{"formula": "SiH2F2 adsorbed on Si-terminated CoSi2(111)", "xc": "detailed balance with unit sticking on rev-vdW-DF2", "remark": "this method missed its lab check on binding energies", "log10 k_des(200 °C) in s⁻¹": 13.2, "log10 k_des(300 °C) in s⁻¹": 13.4, "log10 k_des(400 °C) in s⁻¹": 13.6}
{"formula": "hafnon (hafnium silicate)", "case": "yttrium incorporated on the silicon sublattice", "xc": "hybrid DFT (HSE06)", "remark": "this charge state isn't settled", "distance between Y and its nearest neighbor O in the 0 charge state [angstrom]": 2.02, "yttrium displacement from the lattice site in the 0 charge state [angstrom]": 0.55, "distance between Y and its nearest neighbor O in the -1 charge state [angstrom]": 1.99, "yttrium displacement from the lattice site in the -1 charge state [angstrom]": 0.01}
{"formula": "zinc-blende SiGe", "sg": "F-43m", "case": "B on Ge's site next to P on Si's site, an ordered alloy, in its lowest form at each charge", "xc": "DD-r2SCAN", "remark": "not checked against measurements", "isotropic elastic dipole in charge state 0 (positive for lattice expansion) [eV]": -12.5}
{"formula": "a-InGaZnO4 (low density, 4.75 g/cc)", "case": "Ga atom (bonded to 4 O; 3.49 Å from the defect) at an O vacancy holding one H (charge +1; as H on metal; the missing O was bonded to 2 In, 1 Ga and 1 Zn; nearest metals Ga at 2.0 Å, In at 2.0 Å, In at 2.5 Å, Zn at 2.8 Å and Zn at 3.5 Å)", "xc": "LAK on r2SCAN geometries", "remark": "such values missed their lab check; a learned potential made the glass", "NQCC C_Q for Ga-71 [MHz]": -18.8}
{"formula": "α-cristobalite SiO2(101) with 4.9 single silanols per nm²", "case": "reaction O-InMe2* + O → O-InMe(CH2)* + OH (hydrogen abstraction by a radical; following O-H* + InMe3 → O-InMe2* + CH4; the grafted In is bonded to one O and one OH of the surface), 1.63 nm² cell", "xc": "rev-vdW-DF2//r2SCAN+rVV10", "remark": "not checked against measurements", "energy of the separated products relative to the separated reactants [eV]": -0.08, "reaction energy ΔE_r before product desorption, referenced to the separated reactants [eV]": -0.47, "ΔE_des (gaseous product) [eV]": 0.39}
{"formula": "a free-standing (111) film of 5 cation layers cut from monoclinic (P21/c) HfO2", "case": "with 2 × (O replaced by NH) on each face per 49 Å² cell", "xc": "r2SCAN+rVV10", "remark": "not checked against measurements", "average bond length in cation layer 1 from the surface (averaged over both surfaces) [angstrom]": 2.120, "average bond length in cation layer 2 from the surface (averaged over both surfaces) [angstrom]": 2.126, "average bond length in cation layer 3 from the surface (averaged over both surfaces) [angstrom]": 2.123}
{"formula": "Si2N2O", "sg": "Cmc21", "case": "Fe on Si's site, charge -2, spin 2, about C1 symmetry, nucleus: Si with 3 N at 1.64 to 1.75 Å and 1 O at 1.65 Å, 2.97 Å from the atom with the most spin", "xc": "hybrid DFT (HSE06)", "N↑ − N↓ in the atom's Voronoi cell [electrons]": 0.011, "atomic p spin population ρ_p (PAW sphere) [electrons]": 0.002, "d contribution to the site's PAW-sphere spin magnetisation [electrons]": 0.004}
{"formula": "bare Mo(110)", "case": "C atom (bonded to H and 2 C, and to Mo of the surface; C-C 1.44 to 1.46 Å, C-surface Mo 2.46 Å) of intact adsorbed PhSH, coverage 0.89 per nm²", "xc": "RPBE ΔSCF on r2SCAN+rVV10 geometries", "remark": "its lab check passed, but had no case like this; at best metastable, as a reacted form is lower", "C 1s core-level binding energy (CLBE, Fermi-level reference, aligned to one measured peak) [eV]": 284.85}
{"formula": "Sn-substituted Pca2₁ ZrO2, 12.5% of cation sites", "case": "zero pressure, one Zr28Sn4O64 SQS", "xc": "hybrid DFT (HSE06)", "remark": "not checked against measurements", "orientationally averaged ε_∞": 4.60}
{"formula": "cubic yttrium oxide", "case": "hydrogen interstitial, ground-state configuration in each charge state", "xc": "DD-r2SCAN", "remark": "not checked against measurements", "(1+/1−) CTL above the VBM [eV]": 4.16, "pressure derivative of the (+1/-1) level position above the valence-band maximum [meV/GPa]": 3, "rate of change with pressure of E_C − E_T for the (+1/-1) level [meV/GPa]": 26}
{"formula": "C dangling bond (backed by three Si, a C adatom over a second-layer C) near the interface of nitrided SiO2 on the polar faces of 4H-SiC", "case": "0.4 Å into the amorphous SiO2 from interface 1, the Si face, (0001), of 4H-SiC against nitrided SiO2", "xc": "HISS", "remark": "one site in one model; the same calculation in HSE06 missed its lab check", "position of the +1/0 charge transition level relative to the valence-band maximum of 4H-SiC [eV]": 2.89}
{"formula": "hexagonal cadmium selenide", "case": "molybdenum interstitial", "xc": "DD-RSH-CAM", "remark": "a lower state may be missing; this method missed its lab check on levels", "zero-phonon transition energy for electron capture by the q = +3 defect [eV]": 1.11, "lattice relaxation energy for electron capture by the +3 charge state [eV]": 0.59, "mean phonon energy of the q → q − 1 electron-capture transition with q = +3 [meV]": 16, "lower bound on the Huang–Rhys factor S for electron capture in charge state +3": 37.6, "classical barrier for nonradiative electron capture in the +3 charge state [eV]": 0.11, "luminescence peak if a centre of charge +3 captures an electron radiatively [eV]": 0.52}